Computed values

Ba2STe (R-3m) was studied in DFT (r2SCAN), where its elastic tensor component C33 equals 56.90 GPa, its elastic tensor component C44 equals 28.79 GPa, its isotropic Poisson ratio (VRH) equals 0.257, its longitudinal wave velocity of the polycrystalline aggregate equals 3.713 km s⁻¹, its transverse acoustic velocity v_T in polycrystalline form equals 2.122 km s⁻¹ and its Debye temperature from elastic constants equals 208.5 K.

Rb3TlCl4 (I4/mmm) (+3% biaxial strain in the (100) plane) was studied in rev-vdW-DF2, where its E(ε) − E(0) equals 8.448 meV/atom and its mean in-plane stress σ_∥ (positive = tensile) equals 1.164 GPa.

Ba4Li3AgAs4 (Imm2, No. 44) was studied in PET-OMat-S+D3(BJ) (machine-learned potential), where its enthalpy of formation equals -0.94 eV/atom.

CaCd2ZnTe4 (R3m, No. 160) was studied in DFT (r2SCAN), where its wavenumber of the lowest-lying optical phonon at the Brillouin zone centre (negative if imaginary) equals 14.06 cm⁻¹, its average high-frequency dielectric constant equals 6.569 and its long-wavelength index of refraction (isotropic average) equals 2.563.